First-principles data

amorphous InGaZnO4 (cooled at 270 K/ps), In atom (bonded to 5 O at 2.01 to 2.17 Å), defect-free, quenched sample 2
functional: r2SCAN with semicore states
remark: such values missed their lab check, which had only other elements; a learned potential made the glass; the sign means little, as η is near 1
QCC C_Q for In-115: -194 MHz

amorphous multicomponent oxide with In, Ga and Zn cations in a mole ratio of 3:1:1, In atom (bonded to 6 O at 2.12 to 2.35 Å), pristine structure from quench run 2
functional: r2SCAN with semicore states
remark: such values missed their lab check, which had only other elements; a learned potential made the glass
QCC C_Q for In-115: 182 MHz

amorphous multicomponent oxide with In, Ga and Zn cations in a mole ratio of 2:2:1, In atom (bonded to 6 O; to 5 O without the defect; 3.05 Å from the defect) at interstitial H (charge -1; as a hydroxyl; nearest metals In at 2.6 Å, In at 2.8 Å, In at 2.9 Å, Ga at 3.0 Å and In at 3.1 Å)
functional: r²SCAN
remark: such values missed their lab check, which had only other elements; a learned potential made the glass; the structure isn't a minimum in HSE06; metals trap two of the electrons, and in HSE06 such forms are almost never as stable as charge +1; includes a lasting rearrangement of the glass
QCC C_Q for In-115: -320 MHz
η$_{Q}$: 0.33

amorphous In$_{2}$O$_{3}$, In atom (bonded to 5 O; 3.73 Å from the defect) at an O vacancy holding two H (charge +2; as one H on metal and a hydroxyl; the missing O was bonded to 4 In; nearest metals In at 2.0 Å, In at 2.3 Å, In at 2.4 Å, In at 3.0 Å and In at 3.7 Å)
functional: HSE06 on r2SCAN geometries
remark: such values missed their lab check, which had only other elements; a learned potential made the glass; the sign means little, as η is near 1
QCC C_Q for In-115: 247 MHz

amorphous In-Ga oxide (In:Ga = 3:1), In atom (bonded to 6 O; 3.95 Å from the defect) at an O vacancy holding one H (charge -1; as H on metal; the missing O was bonded to 1 In and 2 Ga; nearest metals Ga at 1.8 Å, In at 2.0 Å, Ga at 2.7 Å, Ga at 3.0 Å and Ga at 3.5 Å)
functional: r²SCAN
remark: such values missed their lab check, which had only other elements; a learned potential made the glass; it may ionize in a larger cell; metals trap two of the electrons, and in HSE06 such forms are almost never as stable as charge +1
QCC C_Q for In-115: -194 MHz
η$_{Q}$: 0.55

amorphous multicomponent oxide with In, Ga and Zn cations in a mole ratio of 10:1:1, In atom (bonded to 5 O at 1.99 to 2.26 Å), pristine structure from quench run 4
functional: r²SCAN
remark: such values missed their lab check, which had only other elements; a learned potential made the glass
QCC C_Q for In-115: -262 MHz
η$_{Q}$: 0.12

amorphous ternary oxide containing indium and zinc in a mole ratio of 1 to 3, In atom (bonded to 6 O; 2.72 Å from the defect) at interstitial H (charge -1; as a hydroxyl; nearest metals Zn at 2.3 Å, Zn at 2.5 Å, Zn at 2.6 Å, In at 2.7 Å and Zn at 3.0 Å)
functional: HSE06 on r2SCAN geometries
remark: such values missed their lab check, which had only other elements; a learned potential made the glass; it may ionize in a larger cell; metals trap two of the electrons, and in HSE06 such forms are almost never as stable as charge +1
QCC C_Q for In-115: 141 MHz

amorphous multicomponent oxide with In, Ga and Zn cations in a mole ratio of 1:1:4, In atom (neighbours O at 2.10, 2.13, 2.13, 2.17 and 2.19 Å; nearest metal Ga at 2.98 Å; 2.29 Å from the defect) at an O vacancy (charge +2; the missing O was bonded to 1 In, 1 Ga and 1 Zn; nearest metals In at 2.3 Å, Zn at 2.5 Å, Ga at 2.7 Å, In at 3.4 Å and In at 3.5 Å)
functional: r²SCAN
remark: such values missed their lab check, which had only other elements; a learned potential made the glass
QCC C_Q for In-115: 312 MHz
η$_{Q}$: 0.12

amorphous ternary oxide containing indium and gallium in a mole ratio of 1 to 5, In atom (bonded to 5 O; 2.83 Å from the defect) at interstitial H (charge -1; as H on metal; nearest metals Ga at 1.7 Å, In at 2.3 Å, Ga at 2.5 Å, In at 2.8 Å and In at 3.1 Å)
functional: LAK on r2SCAN geometries
remark: such values missed their lab check, which had only other elements; a learned potential made the glass; usually not the lowest form at this charge
QCC C_Q for In-115: 315 MHz

amorphous In-Ga oxide (In:Ga = 1:1), In atom (bonded to 7 O; to 6 O without the defect; 3.91 Å from the defect) at an O vacancy (charge +2; the missing O was bonded to 3 In and 1 Ga; nearest metals Ga at 2.0 Å, In at 2.3 Å, In at 2.5 Å, In at 2.7 Å and In at 3.3 Å)
functional: HSE06 on r2SCAN geometries
remark: such values missed their lab check, which had only other elements; a learned potential made the glass
QCC C_Q for In-115: -197 MHz

amorphous multicomponent oxide with In, Ga and Zn cations in a mole ratio of 4:2:3, In atom (bonded to 4 O at 1.97 to 2.14 Å), pristine structure from quench run 5
functional: LAK on r2SCAN geometries
remark: such values missed their lab check, which had only other elements; a learned potential made the glass
QCC C_Q for In-115: -348 MHz

amorphous In-Ga-Zn oxide (In:Ga:Zn = 5:1:6), In atom (neighbours O at 2.04, 2.09, 2.09 and 2.12 Å; nearest metal Zn at 3.02 Å; 2.4 Å from the defect) at an O vacancy (charge +2; the missing O was bonded to 2 In and 2 Zn; nearest metals Zn at 2.0 Å, Zn at 2.4 Å, In at 2.4 Å, In at 2.7 Å and Zn at 3.0 Å)
functional: r²SCAN
remark: such values missed their lab check, which had only other elements; a learned potential made the glass
QCC C_Q for In-115: -310 MHz
η$_{Q}$: 0.76

amorphous multicomponent oxide with In, Ga and Zn cations in a mole ratio of 2:1:3, In atom (bonded to 5 O; 3.34 Å from the defect) at interstitial H (charge -1; as H on metal; nearest metals Ga at 1.6 Å, Ga at 2.0 Å, Zn at 2.6 Å, Zn at 3.1 Å and In at 3.3 Å)
functional: LAK on r2SCAN geometries
remark: such values missed their lab check, which had only other elements; a learned potential made the glass; usually not the lowest form at this charge
QCC C_Q for In-115: 231 MHz

amorphous In-Ga-Zn oxide (In:Ga:Zn = 1:1:2), In atom (bonded to 5 O; to 6 O without the defect; 3.47 Å from the defect) at an O vacancy holding one H (charge +1; as H on metal; the missing O was bonded to 3 In and 1 Zn; nearest metals Zn at 1.9 Å, In at 2.2 Å, In at 2.3 Å, In at 2.7 Å and Zn at 3.6 Å)
functional: LAK on r2SCAN geometries
remark: such values missed their lab check, which had only other elements; a learned potential made the glass; includes a lasting rearrangement of the glass
QCC C_Q for In-115: -324 MHz

amorphous multicomponent oxide with In, Ga and Zn cations in a mole ratio of 2:1:1, In atom (bonded to 6 O at 2.11 to 2.43 Å), pristine structure from quench run 7
functional: HSE06 on r2SCAN geometries
remark: such values missed their lab check, which had only other elements; a learned potential made the glass
QCC C_Q for In-115: -144 MHz

amorphous ternary oxide containing indium and gallium in a mole ratio of 1 to 2, In atom (with a share of the trapped electrons; neighbours O at 2.14, 2.18, 2.19, 2.22 and 2.38 Å; nearest metal Ga at 2.68 Å; 1.9 Å from the defect) at an O vacancy (charge 0; the missing O was bonded to 2 In and 2 Ga; nearest metals Ga at 1.5 Å, In at 1.9 Å, In at 2.3 Å, Ga at 2.5 Å and Ga at 3.4 Å)
functional: HSE06 on r2SCAN geometries
remark: such values missed their lab check, which had only other elements; a learned potential made the glass
QCC C_Q for In-115: -280 MHz
η$_{Q}$: 0.51